Simulation summary

Y2CuAg [P4/mmm, tetragonal] by r²SCAN -> electronic DOS at the Fermi energy 0.55 per eV per atom